First-principles data

Crystal	Case	Functional	Remark	Nuclear quadrupole coupling constant C_Q of ¹⁷O [MHz]
amorphous InGaZnO4	O atom (bonded to 3 In and 1 Ga at 2.11 to 2.19 Å), defect-free, quenched sample 6	HSE06 on r²SCAN geometries	such values missed their lab check; a learned potential made the glass	1.58